Si5GeN8 (Pm)
functional: MACE-MPA-0+D3(BJ) (machine-learned potential)
E_form: -1.1 eV per atom

Ti3CN2(001) surface (Immm), 18.0 Å thick film
functional: DFT (r2SCAN)
DOS near EF (about ±0.2 eV): 0.358 states/eV per atom

Sn2Ge2SeS3, sheet
functional: rev-vdW-DF2
remark: doubtful
ionization energy: 5.0 eV

SiGe(010) surface (Ama2), d_slab = 16.6 Å, hydrogen termination
functional: DFT-PBE
calculated E_gap: 0.8 eV
experiment: Si0.5Ge0.5 (alloy, amorphous): optical gap 1.43 eV (film, hydrogenated a-Si,Ge:H, about 50 at.% Ge, magnetron sputtered, Tauc plot)